Computed values

optB88-vdW//rev-vdW-DF2 run on Si3H8* → SiH3SiHSiH3* + H* step on CsCl-type RuSi(110) with Ru/Si termination and a tmm precoverage of 2.1 nm⁻², 0.97 nm² cell, tmm: trimethylenemethane (remark: the same calculation in rev-vdW-DF2 missed its lab check on clean surfaces' barriers; the surface itself rearranges; a bond is so stretched that an adsorbate may be little more than its pieces; the layer rearranges into a higher form than its reference, and a lower one may exist; the barrier may be far too high, as the path may not begin at the reactant's lowest pose) finished: reverse activation barrier from the separately adsorbed products = 0.68 eV